Computed values

[r²SCAN+U] Na2MoO4 in Fd-3m: formation energy = -2.16 eV per atom; vs lab value: formation enthalpy -364 kcal/mol (298 K)
[revTPSS] ordered RhIn0.5Ga0.5 in No. 123: formation energy = -0.63 eV per atom
[PBEsol] Na2GeO3 in P31: formation energy = -1.76 eV per atom
[r²SCAN+rVV10] Pt5CuAs in No. 123: formation energy = -0.16 eV per atom
[r2SCAN] MgPtCl4 in Cmmm: formation energy = -1.22 eV per atom
[r²SCAN+rVV10] NaLiBiSbSe4 in No. 10: formation energy = -0.77 eV per atom
[r²SCAN+rVV10] AlIrCl6 in C2/c: formation energy = -1.26 eV per atom
[r2SCAN] La2BC in No. 12: formation energy = -0.36 eV per atom
[r2SCAN] YTcSi3 in No. 107: formation energy = -0.52 eV per atom
[r2SCAN] TaNi12Ge3 in No. 123: formation energy = -0.25 eV per atom
[r2SCAN] LaGdSiO5 in No. 14: formation energy = -3.60 eV per atom
[r2SCAN] Tl31Bi(P2O7)8 in No. 8: formation energy = -1.77 eV per atom